## CsRb2Na3Bi2 [R-3m, no. 166]
PBEsol results
formation energy: -0.34 eV per atom

## KZnCl3 [Cmc2_1, no. 36]
HSE06+D3(BJ) results
remark: doubtful: it includes the strain energy of another functional's geometry
formation energy: -1.66 eV per atom

## PbGe2Si5 [I-42m]
r²SCAN results
volume: 22.8 Å³ per atom

## CaYAu2Zn2 [C2/m]
PBEsol results
density of states within about 0.4 eV of the Fermi level: 0.615 states/eV per atom
highest zone-centre vibration of the computed cell: 195.1 cm⁻¹